First-principles data

HSE predicts that pyrochlore yttrium zirconate has a theoretical Eg^dir of 4.47 eV.
r²SCAN gives YSGG (Ibca) an elongation of the Wulff shape of 1.05, a particle flatness (Wulff model) of 1.1, a Wulff area fraction of the main facet family of 26 %, a Wulff-averaged surface energy of 1.43 J/m², an E_f of a 5 nm nanoparticle of -3.065 eV atom⁻¹ and a Wadell sphericity of the Wulff polyhedron of 0.95.
r²SCAN predicts that Nb2Ag2Hg7Pb5S4 (Pm) has a formation energy of -0.39 eV atom⁻¹.
HSE gives the sodium gadolinium titanium oxide NaGdTiO4 (Pbcm) a theoretical Eg^dir of 4.23 eV.